At the HSE06 level, an interstitial O2 molecule in amorphous In-Ga-Zn oxide (In:Ga:Zn = 1:4:1) (remark: a learned potential made the glass; not checked against measurements; it may sooner change its charge at most sites; a lower hop is often missed; one hop doesn't show how mobile it is) shows a standard deviation of the lowest single-hop O2 migration barrier over void-adjacent sites in charge state 0 of 0.82 eV.
At the HSE06 level, (O2)_i in a-GaZnO (Ga:Zn = 2:1) (remark: a learned potential made the glass; not checked against measurements; it may sooner change its charge at most sites; a lower hop is often missed; one hop doesn't show how mobile it is) shows a standard deviation of the lowest single-hop O2 migration barrier over void-adjacent sites in charge state 0 of 1.06 eV.
According to r2SCAN, a single N2 molecule in an interstitial position in low-density (5.24 g/cm³) amorphous InGaZnO4 (remark: a learned potential made the glass; not checked against measurements; a lower hop is often missed; one hop doesn't show how mobile it is; the sites that gave a value needn't be typical) has a standard deviation of the lowest single-hop N2 migration barrier over void-adjacent sites in charge state 0 of 1.31 eV.